When the (001) facet of magnesium hafnium sulfide (MgHf2S4) [C2/m] (16.4 Å thick film) is calculated with PET-OMat-S (machine-learned potential), the surface energy per unit area is 1.54 J/m2.
We ran HSE06 on the (11-20) facet of potassium iridium sulfide (KIrS2) [P-3m1] (7.3 Å thick film) and found that its surface energy per unit area is 0.91 J/m2.
When the (110) surface of Hf4CuZn3 [P4/mmm] (4.6 Å film) is calculated with BEEF-vdW (remark: doubtful: it includes the strain energy of another functional's geometry), the surface energy per unit area is 1.82 J/m2.
We ran CHGNet 0.3.0 (machine-learned potential) on the hcp Ni(10-11) surface (3.7 Å thick film) and found that its surface energy per unit area is 2.00 J/m2. Experiment gives Ni (Fm-3m) a mean surface energy of 1.73 J/m².
When the intermetallic AuAg5Zn6(010) surface [Cmmm] (13.1 Å thick film) is calculated with HSE06 (remark: doubtful: it includes the strain energy of another functional's geometry), the surface energy per unit area is 0.91 J/m2.
We ran EAM (force field) on the intermetallic Mo3Ag(010) surface [Cmmm] (4.3 Å thick film) and found that its surface energy per unit area is 1.73 J/m2.
We ran HSE12+SOC on the (0001) surface of Rh3Al4 [R-3m] (20.2 Å film) (remark: doubtful: it includes the strain energy of another functional's geometry) and found that its surface energy per unit area is 1.61 J/m2.
We ran PET-MAD-S 1.6 (machine-learned potential) on the (001) surface of CaIrIn2 [Cmcm] (8.0 Å film) and found that its surface energy per unit area is 0.97 J/m2.
When the (010) facet of copper cadmium indium selenide (CuCd2InSe4) [Cm] (10.5 Å thick film) is calculated with r2SCAN, the surface energy per unit area is 0.34 J/m2.
We ran r2SCAN on the (100) facet of scandium indium nitride (Sc2InN3) [P4/nmm] (9.6 Å thick film) and found that its surface energy per unit area is 2.47 J/m2.
When the (110) facet of strontium lanthanum gold germanide (SrLaAuGe) [F-43m] (5.3 Å thick film) is calculated with PBEsol, the surface energy per unit area is 0.65 J/m2.
When the (100) facet of platinum gallium sulfide (PtGaS) [P21] (11.0 Å thick film) is calculated with r2SCAN+SOC (remark: doubtful: it includes the strain energy of another functional's geometry), the surface energy per unit area is 0.58 J/m2.
When the intermetallic LaBi3(100) surface [I4/mmm] (4.7 Å thick film) is calculated with r2SCAN+SOC (remark: doubtful: it includes the strain energy of another functional's geometry), the surface energy per unit area is 0.51 J/m2.
When the Hf6CN2(11-20) surface [P-31m] (8.3 Å thick film) is calculated with rev-vdW-DF2 (remark: doubtful: it includes the strain energy of another functional's geometry), the surface energy per unit area is 2.77 J/m2.
We ran PET-MAD-S 1.6 (machine-learned potential) on the (010) facet of scandium telluride (Sc2Te3) [C2/m] (18.2 Å thick film) and found that its surface energy per unit area is 0.36 J/m2.
When the (10-10) facet of hafnium niobium carbide (HfNb2C3) [P-3m1] (11.0 Å thick film) is calculated with MACE-MPA-0 (machine-learned potential), the surface energy per unit area is 3.12 J/m2.
We ran SOGGA on the (101) facet of aluminum antimonide (AlSb) [P42/mnm] (11.3 Å thick film) (remark: doubtful: it includes the strain energy of another functional's geometry) and found that its surface energy per unit area is 0.57 J/m2.
We ran SevenNet-0 (machine-learned potential) on the intermetallic MnAuAg(100) surface [I4mm] (6.6 Å thick film) and found that its surface energy per unit area is 1.13 J/m2.
When the (010) facet of thallium tantalum selenide (TlTaSe3) [Pnma] (7.2 Å thick film) is calculated with HSE06, the surface energy per unit area is 0.11 J/m2.
When the (010) surface of La5NiTe2 [Pbam] (18.8 Å film) is calculated with HSEsol (remark: doubtful: it includes the strain energy of another functional's geometry), the surface energy per unit area is 0.76 J/m2.
When the intermetallic SrCa2Au3(110) surface [P4/mmm] (5.1 Å thick film) is calculated with PBEsol, the surface energy per unit area is 0.63 J/m2.
When the InBSb2(11-20) surface [P3m1] (6.1 Å thick film) is calculated with MACE-MPA-0 (machine-learned potential), the surface energy per unit area is 0.07 J/m2.
We ran r2SCAN+rVV10 on the intermetallic CoNi2Cu5(11-20) surface [R3m] (3.7 Å thick film) (remark: doubtful: it includes the strain energy of another functional's geometry) and found that its surface energy per unit area is 2.35 J/m2.
When the (10-10) facet of scandium ruthenium phosphide (Sc6RuP2) [P-62m] (12.4 Å thick film) is calculated with PBEsol, the surface energy per unit area is 1.07 J/m2.